When an Al dopant on a C site (AlC) in 4H-SiC (4H, h-site C, charge +3, 2 unpaired electrons, Al off-site, interstitial-plus-vacancy-like, no free-carrier scattering, direction-averaged) is calculated with r²SCAN + T-matrix and Boltzmann transport (remark: this method missed its lab check on dopants that give free carriers; the defect's scattering is probably a little low; leaves out scattering by the defect's spin or reorientation; rough, as it's largely extrapolated to long waves), the phonon heat conductivity for 1 × 10²¹ defects per cubic centimeter at 300 K is 61.8 W/(m·K).